DFT results

Formula & Symmetry & Theory & Result \\
\hline
PbSi$_{3}$C$_{4}$ & P$\bar{4}$3m, no. 215 & HSE06 with spin-orbit coupling & minimum direct gap minus fundamental gap from HSE06 with spin-orbit coupling 0.05 eV; SOC-induced band gap narrowing (HSE06) 0.07 eV \\
Y$_{5}$ZrAl$_{3}$Si$_{6}$ & Cmmm, no. 65 & r2SCAN & G-modulus 68 GPa; E 167 GPa \\
Hf$_{3}$GaSi$_{2}$ & Cmcm, no. 63 & r2SCAN & enthalpy of formation -0.79 eV atom⁻¹ \\
Ba$_{2}$C$_{3}$ & C2/m, no. 12 & r2SCAN & ρ$_{calc}$ 4.39 g/cc; E$_{coh}$ per atom 5.52 eV atom⁻¹ \\
Ba$_{4}$Nb$_{12}$O$_{19}$ & Cmmm, no. 65 & r2SCAN & surface energy of the most stable facet and termination 0.91 J m-2 \\
AcNbO$_{4}$ & P2/c, no. 13 & PBEsol & G-modulus 51 GPa; E 137 GPa \\
ScSbS$_{3}$ & Pnma, no. 62 & HSE06+D3 & net magnetization 0.00 Bohr magnetons per atom \\
Fe$_{5}$B$_{6}$ & Cmmm, no. 65 & r2SCAN & volume 7.9 A^3/atom \\